DFT results

the lithium lanthanum phosphide LiLaP [P63/mmc] was studied in BEEF-vdW, where its net magnetic moment μ equals 0.19 Bohr magnetons per atom.
The (100) face of VNi intermetallic [P4/mmm] (NM calculation) was studied in GGA-PBE, where its γ_surf equals 2.81 J/m^2.